scalar-relativistic r²SCAN predicts that an isolated pair of neutral Ge and Cd atoms (lowest electronic state found, spin-unrestricted) has a S² expectation value at an internuclear distance of 1.4 Å of 2.01, a S² expectation value at an internuclear distance of 1.5 Å of 2.01, a S² expectation value at an internuclear distance of 1.6 Å of 2.01, a S² expectation value at an internuclear distance of 1.8 Å of 2.01, a S² expectation value at an internuclear distance of 2 Å of 2.01 and a S² expectation value at an internuclear distance of 2.2 Å of 2.01.
r2SCAN meta-GGA gives a P interstitial defect in sphalerite (zinc sulfide) (lowest-energy state along the hop path) (remark: a rival form or path lies close; not checked against measurements) a lowest diagonal component of the elastic dipole tensor in its principal axes, for charge state -1 and a Fermi level at the valence band edge (positive if it swells the crystal) of 5.4 eV, an elastic dipole tensor, middle principal component, q = -1, E_F at VBM, positive if the defect expands the lattice of 6.3 eV and a largest principal value of the elastic dipole tensor in charge state -1 with the Fermi level at the VBM (positive for lattice expansion) of 21.0 eV.
r²SCAN+rVV10 gives SiMe3(NHSiMe3) adsorbed on Mo(110), with half a layer of O in threefold hollows (2×1) (coverage 0.89 per nm², intact) (remark: not checked against measurements) an E_ad (negative values indicate attraction to the surface) of -0.93 eV.
r²SCAN-D4//ωB97X-D3(BJ) predicts that the gas-phase dissociation Ru(chd)(CO) → Ru(chd) + CO (chd: 1,3-cyclohexadiene) (remark: not checked against measurements) has a 0 K bond dissociation energy of 2.69 eV.
rev-vdW-DF2 gives an ordered monolayer of the silanetriol C11H26O4Si (O-H* + R-Si(OH)3 → O-Si(OH)2R* + H2O, R = 11-hydroxyundecyl) on OH/NH-terminated β-Si3N4(0001) (6.0 and 6.0 nm⁻², respectively) (remark: this kind of calculation missed its lab check; the silanes aren't cross-linked) a molecular surface concentration (2 or 4, whichever has the lower energy per molecule) of 2.00 molecules/nm².
ωB97M-V//ωB97X-D3(BJ) predicts that the gas-phase dissociation MnF2 → MnF + F (remark: not checked against measurements) has a 0 K bond dissociation energy of 5.58 eV.
optB88-vdW//rev-vdW-DF2 predicts that the reaction RuO(EtCp)* → Ru(EtCp)* + O* on Ru(10-11) (remark: this method puts whole depositions too far uphill) has an energy change of the surface reaction, each species adsorbed on its own of -0.52 eV.
rev-vdW-DF2 gives the elementary step CH3C* + * → CH3* + C* on Pt(111) a TS bond distance of the cleaving C–C bond of 2.00 Å, a TS imaginary mode frequency with a frozen slab (absolute value) of 348 cm^-1, a net QTAIM charge on the adsorbate in the transition state of -0.12 e and a ΔZPE‡ (forward) of -0.07 eV.
r²SCAN with half a core hole predicts that an O atom (neighbours Zn at 1.88 Å (which has 4 O), Zn at 1.98 Å (4 O), Zn at 2.05 Å (4 O), In at 2.28 Å (6 O)) in amorphous InZnO_x (In/Zn = 1/3) (quenched structure 3, no defects, broadening of 1 eV, energy axis shifted so the ZnO peak matches experiment) (remark: not checked against measurements; a learned potential made the glass) has a peak absorption cross section at the oxygen K edge (1st peak out of 4) of 0.84 Mb, an oxygen K-edge photoabsorption cross section at peak 2 of 4 of 1.11 Mb, a peak absorption cross section σ_peak at the oxygen K edge (3rd peak out of 4) of 0.51 Mb and an O K-edge absorption cross section at the 4th of 4 peaks of 0.44 Mb.
r²SCAN+rVV10//rev-vdW-DF2 gives an adlayer of atomic Cl on Si-terminated C49-TiSi2(021) (axes a < c < b) (1.36 nm² cell) (remark: not checked against measurements; the surface itself rearranges; at best metastable in rev-vdW-DF2; may be far too high, as forms that rebuild the surface were set aside) an E_f per adsorbate at 11.1 nm⁻² (average, referenced to Cl2(g)) of -2.06 eV.
r²SCAN+rVV10 predicts that a free-standing (0001) film of 4 cation layers cut from hexagonal (P-3m1) La2O3 (+2% biaxially strained bare slab, indexed to a 3.9 × 3.9 × 6.1 Å cell) (remark: not checked against measurements) has a d_1,2 (cation layers numbered from the surface, mean of both surfaces) of 2.888 Å and a d_2,3 (cation layers numbered from the surface, mean of both surfaces) of 3.032 Å.
DFT (PBEsol) predicts that wz-AlN with a cation-site Y concentration of 25% (zero external stress, single Al36Y12N48 SQS cell, concerted ferroelectric switching via layered hexagonal geometry) has a P_s along c (ΔP/2) of 111.0 μC/cm².